In substituted for Cu at the (211) twin boundary of θ-phase CuAl2, substituting for Cu 0.5 Å from the boundary plane, one solute atom per 0.74 nm² by r2SCAN meta-GGA (remark: not checked against measurements; a lower, rearranged form isn't counted) -> solute segregation energy, referenced to a substitutional site in bulk CuAl2 (negative values favour segregation) -0.25 eV